{"formula": "rhombohedral LaAlO3", "sg": "R-3c", "case": "vacancy of La next to a vacancy of O, in its lowest form at each charge", "xc": "DD-r2SCAN", "remark": "rough, as the host's stress is far from linear; the supercell may bias an open shell's anisotropy; not checked against measurements", "lowest eigenvalue of the elastic dipole tensor in charge state 0 (positive for lattice expansion) [eV]": -3.0, "intermediate principal elastic dipole component, charge 0 (sign convention: positive = expansive) [eV]": -0.1, "largest principal value of the elastic dipole tensor in charge state 0 (positive for lattice expansion) [eV]": 1.8}
{"formula": "gaseous Ti(NEtMe)4", "case": "name: tetrakis(ethylmethylamido)titanium", "xc": "PBE0-D3(BJ)//ωB97X-D3(BJ)", "remark": "not checked against measurements", "vertical ionization potential [eV]": 6.94, "adiabatic ionization energy (AIE) [eV]": 6.51, "AEA [eV]": 0.40, "vertical detachment energy of the anion [eV]": 0.91}
{"formula": "gas-phase ion-pair formation e⁻ + Co(C2Me2)(CO)(NO) → Co(CO)(NO)⁻ + MeC≡CMe⁺ + e⁻", "case": "C2Me2: 2-butyne", "xc": "PBE0-D3(BJ)//ωB97X-D3(BJ)", "remark": "not checked against measurements", "thermochemical onset at 0 K [eV]": 9.30}
{"formula": "the gas-phase reaction Sn(OH)4 → Sn(OH)3 + OH", "xc": "PBE0-D3(BJ)", "Sn-O bond length to the leaving ligand in the reactant [Å]": 1.945, "total Wiberg-Mayer bond index to the leaving ligand": 0.75, "relaxed stretching force constant of the bond being broken [N/m]": 346, "Bader fragment charge of the leaving ligand before dissociation [e]": -0.62, "vertical bond dissociation energy, electronic energy only [kJ mol⁻¹]": 376}
{"formula": "amorphous silicon oxycarbide with 9% C and no H (modelled as Si42C10O64)", "case": "reaction Si-C + NH3 → Si-NH2 + H-C of one molecule with one Si-C bond, at one 1.89 Å bond picked as typical, with the attacked Si bonded to 2 O and 2 C, and the leaving C to 4 Si at angles of 84°, 103° and 112° to the bond", "xc": "r2SCAN+rVV10", "remark": "this method missed its lab check on reaction energies; the glass is a bond-switching model; other bonds change too", "ΔE_r with respect to the isolated gas molecule and the empty glass host (exothermic if < 0) [eV]": 0.87}
{"formula": "bilayer of α-In2Se3-type Ga2Se3 (fourfold side up) on α-In2Se3-type Ga2Se3 (fourfold side down) in AbBcA CaBbC stacking", "case": "site letters run upward through the stack, cations lowercase and anions uppercase", "xc": "optB86b-vdW", "remark": "not checked against measurements", "interlayer C-mode frequency (rigid-layer approximation) [cm-1]": 11.5, "interlayer breathing mode of rigid layers [cm-1]": 23.2}
{"formula": "AsCl3/hydroxylated α-Al2O3(0001), bridging OH density 15.3 nm⁻²", "case": "non-dissociative adsorption, θ = 0.73 nm⁻²", "xc": "r2SCAN+rVV10", "net Bader charge of the adsorbate [e]": -0.04, "shift in the local vacuum level above the surface upon adsorption [eV]": 0.93}
{"formula": "gaseous InCl(OMe)", "case": "name: chloro(methoxo)indium", "xc": "ωB97X-D3(BJ)", "d(In–Cl) [Å]": 2.343, "d(In–O) [Å]": 1.997, "Cl–In–O interatomic angle [degrees]": 114}